Computed values

Calculations on a neutral tin-on-silicon antisite (next to 2 Si and 2 Sn) in ordered Si0.5Ge0.25Sn0.25 (Pmm2) (+2% equibiaxial strain parallel to (001) ({001} of the underlying tetragonal lattice), 32-atom simulation cell, pure elements as reservoirs) with LDA yield a formation energy of 0.06 eV. With GGA-PBEsol, we obtain for ZrW3O8 (P1) a density of 10.17 g/cm³, a mean distance to the nearest neighbour of 2.029 Å, a lattice constant a of 4.752 Å, a lattice constant b of 4.943 Å, a lattice constant c of 5.525 Å and a mean distance from Zr to its 7 nearest neighbours of 2.143 Å.